DFT results

Crystal & Space group & System & Theory & Remark & Result \\
\hline
HfWO4 & Pmn21, #31 & (001)-plane biaxial strain: +2.4%, cell clamped out of plane & GGA-PBE & doubtful & total energy per atom referenced to zero strain 20.89 meV per atom \\
2H delafossite copper aluminum dioxide & - & under biaxial strain of -3.6% in the (0001) plane & GGA-PBEsol & - & total energy per atom referenced to zero strain 31.91 meV per atom; average in-plane stress (σxx + σyy)/2 (tensile > 0) -14.88 GPa \\
BaSrZr2O6 & Amm2 & +1.5% uniaxial strain along [010] & rigid-ion Morse (force field) & doubtful & total energy per atom referenced to zero strain 2.310 meV per atom; uniaxial stress (tension positive) 3.384 GPa \\
KLaO2 & R-3m, #166 & (10-10)-plane biaxial strain: +3.6%, cell clamped out of plane & GGA-PBE & - & total energy per atom referenced to zero strain 21.33 meV per atom; average in-plane stress (σxx + σyy)/2 (tensile > 0) 4.601 GPa \\
In4Ga3P2As5 & R3m, #160 & under biaxial strain of +1.2% in the (0001) plane & GGA-PBE & - & total energy per atom referenced to zero strain 2.576 meV per atom; average in-plane stress (σxx + σyy)/2 (tensile > 0) 1.335 GPa \\
RbPb2PBr2 & P-6m2 & -1% biaxial strain in the (0001) plane & r²SCAN & - & total energy per atom referenced to zero strain 1.141 meV per atom; average in-plane stress (σxx + σyy)/2 (tensile > 0) -0.530 GPa \\
InAl2BP4 & P3m1, #156 & -0.75% strain applied along the [0001] axis & GFN1-xTB (tight binding) & - & total energy per atom referenced to zero strain 0.554 meV per atom; uniaxial stress (tension positive) -1.153 GPa \\
Ni3Sn4 & C2/m & +1.6% biaxial strain in the (010) plane, other dimensions held & PET-OMAD-S (machine-learned potential) & - & total energy per atom referenced to zero strain 6.320 meV per atom; average in-plane stress (σxx + σyy)/2 (tensile > 0) 3.512 GPa \\
ordered W0.5Mo0.5S2 & - & 2D sheet, ε_biax = -0.75% in plane & PET-OMAD-S (machine-learned potential) & - & total energy per atom referenced to zero strain 1.689 meV per atom; average in-plane stress (tensile positive) -1.274 N/m \\
TlGaSeTe & Fmmm, #69 & +1.6% strain applied along the [100] axis & GGA-PBEsol & - & total energy per atom referenced to zero strain 1.466 meV per atom; uniaxial stress (tension positive) 1.108 GPa \\
CaMnAsBi & I4/mmm & +4.5% biaxial strain in the (001) plane & MACE-MPA-0 (machine-learned potential) & - & total energy per atom referenced to zero strain 23.82 meV per atom; average in-plane stress (σxx + σyy)/2 (tensile > 0) 3.046 GPa \\
TaW4Mo3 & Cmmm & -1% uniaxial strain along [010] & EAM (force field) & - & total energy per atom referenced to zero strain 1.735 meV per atom; uniaxial stress (tension positive) -3.457 GPa \\